Calculated properties

At the r2SCAN on HSE06 geometries level, the Mn_Si defect in Si (charge -1, spin 2, about Cs symmetry, nucleus: Si with 4 Si at 2.33 to 2.36 Å, 3.87 Å from the atom with the most spin, mean of 2 alike) (remark: may be spin-contaminated) shows a spin-up minus spin-down electron count in the atom's Voronoi cell of 0.014 electrons.
According to r2SCAN on HSE06 geometries, N on C's site next to a vacancy of Si in 4H-SiC (P63mc) (4H polytype, charge -1, spin 1, on the hexagonal site of C and the quasi-cubic site of Si, about Cs symmetry, nucleus: Si with 4 C at 1.82 to 1.90 Å, 1.82 Å from the atom with the most spin, mean of 2 alike, the lower in isotropic coupling's size of 2 such) has a spin-up minus spin-down electron count in the atom's Voronoi cell of 0.000 electrons.
At the r2SCAN on HSE06 geometries level, P on O's site in monoclinic HfO2 (P21/c) (charge +2, spin 1/2, on the O site with 3 Hf at a mean 2.08 Å, about C1 symmetry, nucleus: P with 1 O at 1.69 Å and 3 Hf at 2.50 to 2.82 Å, part of the defect and with the most spin) (remark: this charge is never the stable one) shows a spin-up minus spin-down electron count in the atom's Voronoi cell of 0.551 electrons.